First-principles data

According to r2SCAN ΔSCF on r2SCAN+rVV10 geometries, an N atom (in C8H21N3Ta; bonded to 2 H and Ta) of the adsorbed product of the step N-Ta(NtBu)(NEt2)2* + NH3 → N-Ta(NtBu)(NH2)(NEt2)* + HNEt2 (earlier: Ta(NtBu)(NEt2)3 binds at N-H and loses NEt2 as HNEt2) on β-Si3N4(0001) with 6.0 NH2 and 6.0 NH per nm² (coverage 0.67 per nm²) (remark: its lab check passed, but had no case like this; the product may have lower forms) has a core-level N 1s binding energy (from the vacuum level of the adsorbate-free surface, calibrated to one measured line) of 402.52 eV, a core-level N 1s binding-energy shift (relative to the substrate's own line) of 2.10 eV, an initial-state part of the N 1s shift (relative to the substrate's own line) of 1.35 eV and a final-state (screening) part of the N 1s shift (relative to the substrate's own line) of 0.75 eV.
According to RPBE ΔSCF on r2SCAN+rVV10 geometries, an N atom (in C2H6N; bonded to 2 C, and to Ti of the surface) of the adsorbed product of the step ZrCp(NMe2)3 → Zr(C5H5)(NMe2)2* + NMe2* on clean TiN(100) surface (0.86 nm⁻² coverage) (remark: its lab check passed, but had no case like this; the program warned about the relaxation's electronic state; the product may have lower forms; the hole is probably overscreened in this small cell) has a core-level N 1s binding energy (from the Fermi level, calibrated to one measured line) of 397.91 eV and a core-level N 1s binding-energy shift (relative to the substrate's own line) of 0.69 eV.
At the r2SCAN ΔSCF on r2SCAN+rVV10 geometries level, a surface N atom (bonded to 3 Al, and to Hf of the adsorbate; 0.2 Å above the adsorbate-free surface's top heavy atom; one of 2 alike) beside reacted HfCp(NMe2)3 (split into C9H17HfN2 (on Al and N) and C2H6N (on Al)) on clean AlN(10-10) surface (0.59 nm⁻² coverage) (remark: its lab check passed, but had no case like this; other products may be lower) shows a core-level N 1s binding energy (from the vacuum level of the adsorbate-free surface, calibrated to one measured line) of 401.08 eV, a core-level N 1s binding-energy shift (relative to the substrate's own line) of -0.03 eV, an initial-state part of the N 1s shift (relative to the substrate's own line) of 0.19 eV and a final-state (screening) part of the N 1s shift (relative to the substrate's own line) of -0.22 eV.